Calculated properties

Within PBEsol, RuFe$_{3}$Si$_{4}$ (R3) (+0.5% biaxial strain in the (0001) plane) is found to have a strain normal to the (0001) plane of -0.305 %. Within RPBE, SrAl2ZrO6 (Imm2) (+0.8% biaxial strain in the (001) plane) is found to have a calculated smallest direct gap of 3.497 eV.